Formula & Symmetry & Functional & Result \\
\hline
Pb3MoO6 & P21/m & r²SCAN with the gap of HSE06, with independent particles & film's extinction coefficient k at 193 nm 1.38; film's refractive index n at 193 nm 2.27 \\
HfTaWSb & Cmcm & r²SCAN+rVV10, with independent particles & film's extinction coefficient k at 193 nm 2.67; film's refractive index n at 193 nm 1.77; thickness for an optical density of 3 at 193 nm 40 nm \\
Sr5Ga6O14 & P21/c & r²SCAN with the gap of HSE06, with independent particles & film's extinction coefficient k at 193 nm 0.27; film's refractive index n at 193 nm 2.07 \\
GaNbO4 & C2/m & r²SCAN with the gap of HSE06, with independent particles & film's extinction coefficient k at 193 nm 0.87; film's refractive index n at 193 nm 2.86 \\
Zn3In8Sn3N14 & P21 & r²SCAN+rVV10 with the gap of HSE06, with independent particles & film's extinction coefficient k at 193 nm 1.20; film's refractive index n at 193 nm 2.22 \\
Sr2Mg4InGa3N8 & P2/m & r²SCAN with the gap of HSE06, with independent particles & film's extinction coefficient k at 193 nm 1.21; film's refractive index n at 193 nm 2.25 \\
LiGaS2 & Pna21 & r²SCAN with the gap of HSE06, with independent particles & film's extinction coefficient k at 193 nm 1.15; film's refractive index n at 193 nm 2.83 \\
GaAl3Se6 & P3 & r²SCAN with the gap of HSE06, with independent particles & film's extinction coefficient k at 193 nm 1.50; film's refractive index n at 193 nm 2.49 \\
PbSe3 & P21/m & r²SCAN+rVV10 with the gap of HSE06, with independent particles & film's extinction coefficient k at 193 nm 1.76; film's refractive index n at 193 nm 1.21 \\
Rh4AgIn5 & P3m1 & r²SCAN, with independent particles & film's extinction coefficient k at 193 nm 1.79; film's refractive index n at 193 nm 1.59; thickness for an optical density of 3 at 193 nm 61 nm \\
LuTiTaO6 & P21/c & r²SCAN with the gap of HSE06, with independent particles & film's extinction coefficient k at 193 nm 0.99; film's refractive index n at 193 nm 2.72 \\
Zr3O & P6322 & r²SCAN, with independent particles & film's extinction coefficient k at 193 nm 2.05; film's refractive index n at 193 nm 1.19; thickness for an optical density of 3 at 193 nm 54 nm \\
Hg2In4O2SeS4Cl2 & Pm & r²SCAN+rVV10 with the gap of HSE06, with independent particles & film's extinction coefficient k at 193 nm 1.22; film's refractive index n at 193 nm 2.21 \\
γ-CuI & F-43m & r²SCAN with the gap of HSE06, with independent particles & film's extinction coefficient k at 193 nm 1.06; film's refractive index n at 193 nm 2.15 \\
ZnHf4Se8 & F-43m & r²SCAN, with independent particles & film's extinction coefficient k at 193 nm 2.08; film's refractive index n at 193 nm 2.25; thickness for an optical density of 3 at 193 nm 50 nm \\
Ni4Nb2O9 & P-3c1 & r²SCAN+U with the gap of HSE06, with independent particles & film's extinction coefficient k at 193 nm 1.13; film's refractive index n at 193 nm 2.29 \\
Ir3GeTe & P4/nmm & r²SCAN, with independent particles & film's extinction coefficient k at 193 nm 1.90; film's refractive index n at 193 nm 1.74; thickness for an optical density of 3 at 193 nm 56 nm \\
FeZn7 & Fm-3m & r²SCAN, with independent particles & film's extinction coefficient k at 193 nm 2.10; film's refractive index n at 193 nm 0.49 \\
Rb4Ge2Sb2OS7I2 & P1 & r²SCAN+rVV10 with the gap of HSE06, with independent particles & film's extinction coefficient k at 193 nm 1.26; film's refractive index n at 193 nm 2.23 \\
Y12Cu5Sn & Immm & r²SCAN, with independent particles & film's extinction coefficient k at 193 nm 1.50; film's refractive index n at 193 nm 1.09; thickness for an optical density of 3 at 193 nm 75 nm \\